{"compound": "tetragonal PTO", "space_group": "No. 99", "system": "ε = +3% along [110], all other strain components zero", "method": "GLLB-SC", "remark": "doubtful", "mean electron mass [m_e]": 1.20}
{"compound": "Sn3GeS8", "space_group": "No. 10", "method": "rev-vdW-DF2", "remark": "doubtful", "mean electron mass [m_e]": 0.56}
{"compound": "CdZnBr4", "system": "sheet, in the unit cell of CdZnCl4", "method": "PBEsol+D3(BJ)", "remark": "doubtful", "mean electron mass [m_e]": 0.48}
{"compound": "LiAlTi2O6", "space_group": "No. 25", "system": "in the unit cell of LiAlZr2O6", "method": "GGA-PBE", "remark": "doubtful: the cells may differ in a second way, such as a distortion that only some of them made, so their differences needn't come from the stated change", "mean electron mass [m_e]": 2.30}